Computed values

compound & space group & system & method & result \\
\hline
tetragonal InAlZn2 & P4/mmm & lattice parameters set to InAlSn2 values & HSE & electronic density of states near the Fermi level (within about 0.2 eV) 0.441 states/eV per atom; average v_F 10.71 10⁵ m/s \\
LiCdPSe4 & I-4 & - & BEEF-vdW & average volume per atom 28.3 Å^3/atom \\
hexagonal VTe2 & P-6m2 & lattice parameters set to MoTe2 values & rVV10 & largest atomic spin magnetic moment 1.027 μ_B \\
Pb6SnSe7 & I4/mmm & - & optB88-vdW & computed min. direct gap 0.172 eV \\